1. near-interface oxygen vacancy in a-SiO2/a-InGaZnO4, structural model 2, a-InGaZnO4 side of interface 2, d = 2.1 Å: r2SCAN (remark: one site in one model; one charge is only metastable; the glass itself may hold the carrier; a lower structure may be missing; the same calculation in HSE06 missed its lab check) (+2/0) charge transition level above the a-InGaZnO4 VBM 2.45 eV
2. F-43m GaAs containing 8.1×10²⁰ cm⁻³ of Cd_Ga defects (3.7% of Ga sites), periodically doped with neutral impurities, r2SCAN cell parameters from before doping, excluding SOC: LAK on r2SCAN geometries (remark: not checked against measurements) EV(doped) − EV(undoped) with the host cores aligned 0.164 eV, spectral weight PKm(k) of the valence band edge state 87 %, projection of the VBM state onto Cd 5.1 %, ΔEC on doping (host-core aligned) 0.045 eV, conduction-band-edge spectral weight after doping 94 %, fraction of the conduction band edge state on cadmium 0.2 %